Computed values

1. Cs2TlP7 in Cm: r2SCAN+rVV10 mean atomic volume 29.5 A^3/atom